Calculated properties

crystal & symmetry & system & functional & remark & result & experimental value \\
\hline
AgLaMo$_2$O$_8$ & I$\bar{4}$, No. 82 & - & DFT (LDA) & doubtful & m$_e$* 1.55 m₀ & - \\
AuBa$_3$Ca & Pm$\bar{3}$m, No. 221 & neutral missing Ca atom, pure-element reservoirs, 35-atom supercell & DFT-PBEsol & - & E$_{form}$ 0.48 eV & - \\
AgPdZn$_2$ & Fm$\bar{3}$m, No. 225 & - & DFT-PBEsol & - & E$_{form}$ -0.31 eV per atom & - \\
CoPt3Se8 & R-3m & sheet, 2 layers & DFT-PBEsol & - & electronic DOS in a window of about ±0.2 eV centered on the Fermi energy 0.519 states/eV per atom & - \\
O$_8$Sc$_2$V$_3$ & C2/m, No. 12 & (100)-oriented surface, d$_{slab}$ = 9.9 Å & r²SCAN+rVV10 & - & calculated E$_g$ 0.38 eV & - \\
BiSSbSe$_2$ & Cm, No. 8 & - & PET-OMat-S+D3(BJ) (machine-learned potential) & - & compression modulus 35 GPa & - \\
PbS$_2$SeSn$_2$ & Cmc2$_1$, No. 36 & - & HISS & - & m$_e$* 0.30 m₀ & - \\
As$_2$GaIn & P4/mmm, No. 123 & - & DFT-r2SCAN & - & volume 21.1 Å³/atom & - \\
AuNiPd$_2$ & P4/mmm, No. 123 & (110)-oriented surface, d$_{slab}$ = 5.9 Å & DFT-r2SCAN & - & magnetization M 0.42 μB per atom & - \\
Co$_4$Fe & I4/m, No. 87 & - & TASK & - & magnetization M 2.15 μB per atom & Fe0.2Co0.8 (alloy): saturation moment per atom = 1.95 μB \\
C$_2$NiPu & Amm2, No. 38 & (010)-oriented surface, d$_{slab}$ = 4.5 Å & rVV10 & - & magnetization M 1.44 μB per atom & - \\
As$_3$PSb$_4$Sc$_8$ & I4/mmm, No. 139 & - & DFT-PBEsol & - & volume 22.0 Å³/atom & - \\
Rh$_3$Te$_8$ & R$\bar{3}$, No. 148 & Se dopant on a Te site (4-fold site), site fraction 1/24 & MVS & - & electronic DOS in a window of about ±0.4 eV centered on the Fermi energy 0.305 states/eV per atom & - \\
In$_3$Pt$_2$ & P$\bar{3}$m1, No. 164 & Sn dopant on an In site (11-fold site), site fraction 1/18 & DFT-HSE06 & - & ΔE$_{sub}$ 0.31 eV & - \\
MgCdSe2 & P-4m2 & - & PET-MAD-S 1.6 (machine-learned potential) & - & volume 27.5 Å³/atom & - \\
Sc6As4TeS & C2/m & - & DFT-r2SCAN & - & electronic DOS in a window of about ±0.4 eV centered on the Fermi energy 0.342 states/eV per atom; VRH shear modulus G 60.50 GPa; aggregate Young's modulus Y (VRH) 147.6 GPa; ΔH$_{mix}$ relative to Sc$_3$As$_2$S (Immm) and Sc$_3$As$_2$Te (Immm) 5.963 meV atom⁻¹; Voigt-Reuss-Hill Poisson ratio ν$_{VRH}$ 0.220; polycrystalline longitudinal elastic wave velocity v$_l$ 5.899 km/s & - \\